Computed values

Q: What does hybrid DFT (HSE06) give for intermetallic Pt₃In [I4/mmm, no. 139]?
A: The DOS within ~0.2 eV of EF is 0.557 states/eV per atom and the mean Fermi velocity ⟨vF⟩ is 5.184 10⁵ m/s.

Task: estimate the MS0 result for intermetallic V₂Re₇ [P3̄m1, no. 164].
Answer: DOS within ~0.2 eV of EF 0.777 states/eV per atom

Task: estimate the optB88-vdW result for ruthenium dioxide (RuO₂) [P4₂/mnm, no. 136] (-1% biaxial strain in the (001) plane).
Answer: DOS within ~0.2 eV of EF 0.575 states/eV per atom, strain energy per atom 2.788 meV/atom and average of the two in-plane principal stresses (tension taken as positive) -4.255 GPa

Q: What does DFT (LDA) give for gold (Au) (+1.2% uniaxial strain along [110])?
A: The DOS within ~0.2 eV of EF is 0.282 states/eV per atom and the mean Fermi velocity ⟨vF⟩ is 13.46 10⁵ m/s.

Q: What does DFT (r2SCAN) give for ordered MnSn₀.₅Ge₀.₅ [I4mm, no. 107] (+1% biaxial strain in the (001) plane)?
A: The DOS within ~0.2 eV of EF is 0.680 states/eV per atom, the mean Fermi velocity ⟨vF⟩ is 1.315 10⁵ m/s, the strain energy per atom is 2.542 meV/atom and the average of the two in-plane principal stresses (tension taken as positive) is 2.629 GPa.

Task: estimate the DFT-PBEsol result for CuCo5 [Cmmm].
Answer: DOS within ~0.2 eV of EF 1.041 states/eV per atom and spin polarization ratio near the Fermi energy -69.53 %

Task: estimate the TM result for intermetallic CaLaZn [I4mm, no. 107] (+0.8% uniaxial strain along [100]).
Answer: DOS within ~0.2 eV of EF 0.950 states/eV per atom and mean Fermi velocity ⟨vF⟩ 2.547 10⁵ m/s

Q: What does mBEEF give for VRu3 [Imm2]?
A: The DOS within ~0.2 eV of EF is 0.724 states/eV per atom and the mean Fermi velocity ⟨vF⟩ is 4.253 10⁵ m/s.

Q: What does PBEsol+D3(BJ)-ATM give for niobium aluminum nitride (Nb₂AlN) [P6₃/mmc, no. 194] (-2.4% biaxial strain in the (10-10) plane)?
A: The DOS within ~0.2 eV of EF is 0.290 states/eV per atom.

Q: What does DFT (r2SCAN) give for intermetallic Mg₆Ni₂Ag [P3̄m1, no. 164]?
A: The DOS within ~0.2 eV of EF is 0.448 states/eV per atom.

Q: What does r²SCAN+rVV10 give for TiMo2SiN2 [P4mm]?
A: The DOS within ~0.2 eV of EF is 0.839 states/eV per atom.

Task: estimate the PBEsol+SOC result for intermetallic CrRh₄ [I4/m, no. 87] (-3% biaxial strain in the (001) plane).
Answer: DOS within ~0.2 eV of EF 1.098 states/eV per atom, largest on-site spin moment 1.786 Bohr magnetons and max. abs. orbital moment on a single atom 0.019 Bohr magnetons

Task: estimate the MN15-L result for Y5LiIn4 [P4/mmm] (+2.4% uniaxial strain along [100]).
Answer: DOS within ~0.2 eV of EF 0.760 states/eV per atom

Task: estimate the DFT (r2SCAN) result for intermetallic MgCo₂ [Fd3̄m, no. 227] (spins up-up-down-down).
Answer: DOS within ~0.2 eV of EF 1.270 states/eV per atom and largest on-site spin moment 1.176 Bohr magnetons

Q: What does hybrid DFT (HSE06) give for KGeO [I4/mmm] (on the lattice of RbGeO)?
A: The DOS within ~0.2 eV of EF is 0.175 states/eV per atom.

Q: What does vdW-DF2 give for Nb6AgHg3 [Amm2]?
A: The DOS within ~0.2 eV of EF is 0.614 states/eV per atom.